{"compound": "MgScGa6", "space_group": "P4/mmm", "method": "DFT (PBEsol)", "resistivity at 300 K [μΩ cm]": 15}
{"compound": "VW3N4", "space_group": "Amm2", "system": "with the lattice vectors of TaW3N4", "method": "DFT (PBEsol)", "resistivity at 300 K [μΩ cm]": 25}
{"compound": "BaSrCuAg", "space_group": "F-43m", "method": "DFT (PBEsol)", "resistivity at 300 K [μΩ cm]": 29}
{"compound": "CaLaCu2As2", "space_group": "P-3m1", "method": "DFT (PBEsol)", "resistivity at 300 K [μΩ cm]": 49}